Computed values

Q: What does DFT (r2SCAN) give for YbRhAl in Pnma?
A: The energy width ΔE of the hyperbolic window is 0.00 eV and the mean imaginary dielectric constant ε₂ due to interband transitions at wavelengths of 800 to 2500 nm is 47.

Q: What does DFT (r2SCAN) give for BaPd2In in P6_3/mmc?
A: The energy width ΔE of the hyperbolic window is 0.00 eV and the mean imaginary dielectric constant ε₂ due to interband transitions at wavelengths of 800 to 2500 nm is 18.

Task: estimate the DFT (r2SCAN) result for PdAgZn4 in Cmmm.
Answer: energy width ΔE of the hyperbolic window 0.00 eV and mean imaginary dielectric constant ε₂ due to interband transitions at wavelengths of 800 to 2500 nm 20

Task: estimate the DFT (r2SCAN) result for Mg2Rh12B7 in P-6.
Answer: energy width ΔE of the hyperbolic window 0.00 eV and mean imaginary dielectric constant ε₂ due to interband transitions at wavelengths of 800 to 2500 nm 51

Task: estimate the DFT (r2SCAN) result for Nb2Ge in I4/mcm.
Answer: energy width ΔE of the hyperbolic window 0.00 eV and mean imaginary dielectric constant ε₂ due to interband transitions at wavelengths of 800 to 2500 nm 40

Q: What does DFT (r2SCAN) give for Mg3TiPt4 in Pmma?
A: The energy width ΔE of the hyperbolic window is 0.00 eV and the mean imaginary dielectric constant ε₂ due to interband transitions at wavelengths of 800 to 2500 nm is 43.

Task: estimate the DFT (r2SCAN) result for magnesium (Mg) in R-3m.
Answer: energy width ΔE of the hyperbolic window 0.00 eV and mean imaginary dielectric constant ε₂ due to interband transitions at wavelengths of 800 to 2500 nm 70

Q: What does DFT (r2SCAN) give for PtCu2Ga2 in C2/m?
A: The energy width ΔE of the hyperbolic window is 0.00 eV and the mean imaginary dielectric constant ε₂ due to interband transitions at wavelengths of 800 to 2500 nm is 34.

Task: estimate the DFT (r2SCAN) result for Y3Ni3Zn in Cmcm.
Answer: energy width ΔE of the hyperbolic window 0.00 eV and mean imaginary dielectric constant ε₂ due to interband transitions at wavelengths of 800 to 2500 nm 41

Task: estimate the DFT (r2SCAN) result for HfVRh6 in P4/mmm.
Answer: energy width ΔE of the hyperbolic window 0.00 eV and mean imaginary dielectric constant ε₂ due to interband transitions at wavelengths of 800 to 2500 nm 56

Q: What does DFT (r2SCAN) give for CoPd2 in I4/mmm?
A: The energy width ΔE of the hyperbolic window is 0.00 eV and the mean imaginary dielectric constant ε₂ due to interband transitions at wavelengths of 800 to 2500 nm is 39.

Q: What does DFT (r2SCAN) give for MgRh3In2 in Cmmm?
A: The energy width ΔE of the hyperbolic window is 0.00 eV and the mean imaginary dielectric constant ε₂ due to interband transitions at wavelengths of 800 to 2500 nm is 23.

Q: What does DFT (r2SCAN) give for NiAu2Sn4 in R-3m?
A: The energy width ΔE of the hyperbolic window is 0.00 eV and the mean imaginary dielectric constant ε₂ due to interband transitions at wavelengths of 800 to 2500 nm is 51.

Task: estimate the DFT (r2SCAN) result for PdAl6Si2 in P-62m.
Answer: energy width ΔE of the hyperbolic window 0.00 eV and mean imaginary dielectric constant ε₂ due to interband transitions at wavelengths of 800 to 2500 nm 44

Q: What does DFT (r2SCAN) give for Y2Pd3Ge5 in Ibam?
A: The energy width ΔE of the hyperbolic window is 0.00 eV and the mean imaginary dielectric constant ε₂ due to interband transitions at wavelengths of 800 to 2500 nm is 41.

Task: estimate the DFT (r2SCAN) result for CaIrIn4 in Cmcm.
Answer: energy width ΔE of the hyperbolic window 0.00 eV and mean imaginary dielectric constant ε₂ due to interband transitions at wavelengths of 800 to 2500 nm 44

Task: estimate the DFT (r2SCAN) result for Ga3Sn5 in Cmmm.
Answer: energy width ΔE of the hyperbolic window 0.00 eV and mean imaginary dielectric constant ε₂ due to interband transitions at wavelengths of 800 to 2500 nm 34

Task: estimate the DFT (r2SCAN) result for Y4Cu2AuZn in R-3m.
Answer: energy width ΔE of the hyperbolic window 0.00 eV and mean imaginary dielectric constant ε₂ due to interband transitions at wavelengths of 800 to 2500 nm 33

Q: What does DFT (r2SCAN) give for LaMgRu in C2/m?
A: The energy width ΔE of the hyperbolic window is 0.00 eV and the mean imaginary dielectric constant ε₂ due to interband transitions at wavelengths of 800 to 2500 nm is 34.

Task: estimate the DFT (r2SCAN) result for La3Ag8Al3 in C2/m.
Answer: energy width ΔE of the hyperbolic window 0.00 eV and mean imaginary dielectric constant ε₂ due to interband transitions at wavelengths of 800 to 2500 nm 41

Q: What does DFT (r2SCAN) give for Ni6Zn5Ge in Immm?
A: The energy width ΔE of the hyperbolic window is 0.00 eV and the mean imaginary dielectric constant ε₂ due to interband transitions at wavelengths of 800 to 2500 nm is 24.

Task: estimate the DFT (r2SCAN) result for Ni8In2P in P4/mmm.
Answer: energy width ΔE of the hyperbolic window 0.00 eV and mean imaginary dielectric constant ε₂ due to interband transitions at wavelengths of 800 to 2500 nm 61

Q: What does DFT (r2SCAN) give for La2Pt3Si in Pmm2?
A: The energy width ΔE of the hyperbolic window is 0.00 eV and the mean imaginary dielectric constant ε₂ due to interband transitions at wavelengths of 800 to 2500 nm is 39.

Task: estimate the DFT (r2SCAN) result for Sr2Pt2Al in Fdd2.
Answer: energy width ΔE of the hyperbolic window 0.00 eV and mean imaginary dielectric constant ε₂ due to interband transitions at wavelengths of 800 to 2500 nm 38